Calculated properties

With PBEsol+DMFT, we obtain for Ir2Nb2Ca (I4/mmm) a maximum PM-phase persistent d-shell moment of 0.112 μ_B, a maximum instantaneous local moment of a d shell of 1.740 μ_B and an effective mass enhancement of 1.071.
Calculations on Ni2ZrB2 (I4/mmm) with PBEsol+DMFT yield a maximum PM-phase persistent d-shell moment of 0.092 μ_B, a maximum instantaneous local moment of a d shell of 1.077 μ_B and an effective mass enhancement of 1.199.
Calculations on niobium monoxide (NbO) (Pm-3m) (+1% uniaxial deformation along [111], cell otherwise fixed) with PBEsol+DMFT yield a maximum PM-phase persistent d-shell moment of 0.114 μ_B, a maximum instantaneous local moment of a d shell of 1.583 μ_B and an effective mass enhancement of 1.132.
Calculations on AuNiRh4 (P4/mmm) with PBEsol+DMFT yield a maximum PM-phase persistent d-shell moment of 0.229 μ_B, a maximum instantaneous local moment of a d shell of 1.307 μ_B and an effective mass enhancement of 1.354.